Task: estimate the AFQMC result for tetragonal Zn2GeO4 (zinc germanate) (I-42m).
Answer: E_coh 4.304 eV atom⁻¹

Q: What does AFQMC give for SeO2 (Fdd2)?
A: The E_coh is 3.332 eV atom⁻¹.

Task: estimate the AFQMC result for KCuC2 (P4/mmm).
Answer: E_coh 4.664 eV atom⁻¹

Task: estimate the AFQMC result for tetragonal AgN2P (I-42d).
Answer: E_coh 4.169 eV atom⁻¹